First-principles data

Crystal & System & Method & Remark & ⁶⁷Zn C_Q [MHz] \\
\hline
a-InGaZnO$_4$ & Zn atom (bonded to 5 O at 1.93 to 2.25 Å), melt-quench model no. 5, without defects & LAK on r2SCAN geometries & such values missed their lab check; a learned potential made the glass & -13.4 \\